Calculated properties

At the DD-PBE0 on HSE06 geometries level, a nearest-neighbor Li_{Ga}–Zn_{Ga} pair in GaN (charge -1, spin 1, about Cs symmetry, nucleus: Ga with 4 N at 1.92 to 1.96 Å, 4.78 Å from the atom with the most spin, mean of 2 alike) shows a nuclear quadrupole coupling constant (NQCC) of gallium-69 of 9.80 MHz and a Voronoi spin population of the atom of -0.004 electrons.